DFT (r2SCAN) predicts that Sn substituting for Ti (site 2 of 2) in HfTi3N2 [Amm2] (8.33% Sn substitution) has an electronic DOS in a window of about ±0.4 eV centered on the Fermi energy of 0.482 states/eV per atom.

PET-OMat-S (machine-learned potential) gives Cd2Zn3S4Te [R3m] a bulk elastic modulus of 53 GPa.

DFT (r2SCAN) predicts that Ga substituting for As (next to 3 Cr and 6 Ni) in CrNiAs [P-62m] (on 1 of 9 sublattice sites) has an electronic DOS in a window of about ±0.4 eV centered on the Fermi energy of 0.421 states/eV per atom, a spin polarisation in the vicinity of the Fermi level of 11.65 %, a total magnetization of the cell of 30.28 μ_B and a maximum site-projected spin moment of 3.289 μ_B.

HSE06@PBE gives a sheet of SnSSe [Cm] (2 layers) (remark: doubtful) a CBM depth below vacuum of 4.94 eV.

DFT (PBEsol) predicts that a (11-20)-oriented surface of silver chromium disulfide (AgCrS2) [R3m] (6.9 Å thick film) has a CBM depth below vacuum of 4.72 eV.

optB88-vdW predicts that Hg substituting for Ga in InGaSe2 [P63mc] (-1.5% (0001) epitaxial strain, dopant fraction 1/8) (remark: doubtful: the moment doesn't fit the electron count, so bands are partly filled on this k-mesh) has a total magnetization of the cell of 0.538 μ_B and a maximum site-projected spin moment of 0.028 μ_B.

DFT (PBE) gives NaLiTa2O6 [R3] a length of lattice vector a of 5.398 Å and a unit-cell parameter c of 13.90 Å.

PBE+D3(BJ) predicts that ScSbSeTe2 [Cm] has an average volume per atom of 26.6 Å³ per atom.